{"compound": "Zr2Si", "space_group": "I4/mcm, #140", "method": "LDA", "density of states within about 0.2 eV of the Fermi energy [states/eV per atom]": 0.543}
{"compound": "rhombohedral Bi", "space_group": "R-3m", "system": "(11-20) surface, 11.5 Å film", "method": "GGA-PBE", "remark": "doubtful", "density of states within about 0.2 eV of the Fermi energy [states/eV per atom]": 0.122}
{"compound": "CsCl-type LuAu", "system": "(110) surface, 14.8 Å thick", "method": "r²SCAN", "remark": "doubtful", "density of states within about 0.2 eV of the Fermi energy [states/eV per atom]": 0.648}
{"compound": "TaNb2C3", "space_group": "I4/mmm, #139", "system": "(001) surface, 13.4 Å thick", "method": "GGA-PBE", "density of states within about 0.2 eV of the Fermi energy [states/eV per atom]": 0.305}
{"compound": "2H-TaS2", "method": "WC", "density of states within about 0.2 eV of the Fermi energy [states/eV per atom]": 0.754}
{"compound": "MoRu", "space_group": "P-6m2", "method": "PW91", "density of states within about 0.2 eV of the Fermi energy [states/eV per atom]": 0.927, "⟨v_F⟩ [10⁵ m/s]": 4.960}
{"compound": "MnFeNi", "space_group": "P3m1, #156", "system": "(11-20) surface, 3.6 Å thick", "method": "GGA-PBEsol", "remark": "doubtful", "density of states within about 0.2 eV of the Fermi energy [states/eV per atom]": 1.812}
{"compound": "Ti2CrN3", "space_group": "Immm", "system": "(001) surface, 4.4 Å film", "method": "r²SCAN", "density of states within about 0.2 eV of the Fermi energy [states/eV per atom]": 0.386, "electron spin polarization in an energy window around E_F [%]": -3.50, "largest atomic spin magnetic moment [μB]": 2.484}
{"compound": "LiAg", "space_group": "P63/mmc", "system": "(10-10) surface, 12.7 Å film", "method": "GGA-PBEsol", "density of states within about 0.2 eV of the Fermi energy [states/eV per atom]": 0.359}
{"compound": "WC-type NbN", "space_group": "P-6m2, #187", "system": "(11-20) surface, 5.9 Å thick", "method": "GGA-PBEsol", "density of states within about 0.2 eV of the Fermi energy [states/eV per atom]": 0.624}
{"compound": "WAl12", "space_group": "Im-3, #204", "system": "(001) surface, 3.8 Å thick", "method": "GGA-PBE", "density of states within about 0.2 eV of the Fermi energy [states/eV per atom]": 0.558}
{"compound": "VMoNi4", "space_group": "C2/m, #12", "method": "GGA-PBEsol", "density of states within about 0.2 eV of the Fermi energy [states/eV per atom]": 0.786}
{"compound": "L10 FePt", "space_group": "P4/mmm, #123", "system": "(110) surface, 7.6 Å thick", "method": "GGA-PBEsol", "density of states within about 0.2 eV of the Fermi energy [states/eV per atom]": 1.111, "largest atomic spin magnetic moment [μB]": 3.064}
{"compound": "Ir2P", "space_group": "Fm-3m", "method": "WC", "density of states within about 0.2 eV of the Fermi energy [states/eV per atom]": 0.312, "⟨v_F⟩ [10⁵ m/s]": 9.623}
{"compound": "CuSnO2", "space_group": "P4mm, #99", "system": "2D sheet, 3-layer-thick film", "method": "optB86b-vdW", "remark": "doubtful: the k-mesh, or the interpolation on it, may be too coarse", "density of states within about 0.2 eV of the Fermi energy [states/eV per atom]": 0.387}
{"compound": "WNbO4", "space_group": "Cmmm", "system": "(010) surface, 7.0 Å film", "method": "GGA-PBEsol", "density of states within about 0.2 eV of the Fermi energy [states/eV per atom]": 0.448}
{"compound": "Fe4Ni", "system": "(001) slab, approximately 7 Å thick, with W on the outermost Fe sites", "method": "GGA-PBE", "density of states within about 0.2 eV of the Fermi energy [states/eV per atom]": 1.506, "electron spin polarization in an energy window around E_F [%]": -40.83, "largest atomic spin magnetic moment [μB]": 1.815}
{"compound": "NbReSi4", "space_group": "C2/m, #12", "system": "(100) surface, 11.9 Å thick", "method": "GGA-PBEsol", "density of states within about 0.2 eV of the Fermi energy [states/eV per atom]": 0.473}
{"compound": "IrPtAl3", "space_group": "P3m1", "method": "WC", "density of states within about 0.2 eV of the Fermi energy [states/eV per atom]": 0.351}
{"compound": "Ta", "system": "(110) slab, thickness t ≈ 9 Å", "method": "MS2", "density of states within about 0.2 eV of the Fermi energy [states/eV per atom]": 1.322}
{"compound": "HfZr2N3", "space_group": "P-3m1, #164", "system": "(10-10) surface, 11.1 Å thick", "method": "vdW-DF-cx", "density of states within about 0.2 eV of the Fermi energy [states/eV per atom]": 0.355}
{"compound": "Ta2PdS6", "space_group": "C2/m", "method": "vdW-DF-cx", "density of states within about 0.2 eV of the Fermi energy [states/eV per atom]": 0.144}
{"compound": "ordered W0.75Mo0.25Si2", "space_group": "Immm, #71", "system": "(010) surface, 11.8 Å thick", "method": "vdW-DF-cx", "density of states within about 0.2 eV of the Fermi energy [states/eV per atom]": 0.439}
{"compound": "TiAl2", "space_group": "Cmcm, #63", "method": "GGA-PBEsol", "density of states within about 0.2 eV of the Fermi energy [states/eV per atom]": 0.713}
{"compound": "TaB", "system": "(001) film, about 8 Å thick, with Nb for the outermost Ta", "method": "GGA-PBEsol", "remark": "doubtful", "density of states within about 0.2 eV of the Fermi energy [states/eV per atom]": 0.279}
{"compound": "BeNi", "space_group": "Pm-3m", "method": "r²SCAN", "density of states within about 0.2 eV of the Fermi energy [states/eV per atom]": 0.467, "⟨v_F⟩ [10⁵ m/s]": 4.329}
{"compound": "MoNi", "system": "(001) slab, ~11 Å thick ({001} of the parent tetragonal lattice), outermost Mo replaced by Mn", "method": "WC", "density of states within about 0.2 eV of the Fermi energy [states/eV per atom]": 1.177, "electron spin polarization in an energy window around E_F [%]": -11.54, "largest atomic spin magnetic moment [μB]": 3.848}
{"compound": "NbW3", "space_group": "Cmmm, #65", "system": "(010) surface, 9.0 Å thick", "method": "r²SCAN", "density of states within about 0.2 eV of the Fermi energy [states/eV per atom]": 0.677}
{"compound": "Co", "space_group": "Fm-3m", "system": "(110) surface, 11.0 Å film", "method": "GGA-PBEsol", "density of states within about 0.2 eV of the Fermi energy [states/eV per atom]": 1.185, "electron spin polarization in an energy window around E_F [%]": -71.53, "largest atomic spin magnetic moment [μB]": 1.821}
{"compound": "MnCoB4", "space_group": "Pmm2, #25", "system": "(110) surface, 9.4 Å thick", "method": "RPBE", "density of states within about 0.2 eV of the Fermi energy [states/eV per atom]": 0.381}
{"compound": "HfTiN2", "space_group": "P-3m1", "system": "(10-10) surface, 5.3 Å film", "method": "RPBE", "density of states within about 0.2 eV of the Fermi energy [states/eV per atom]": 0.295}
{"compound": "Cu", "system": "(111) surface, 12.4 Å thick", "method": "GGA-PBEsol", "density of states within about 0.2 eV of the Fermi energy [states/eV per atom]": 0.313}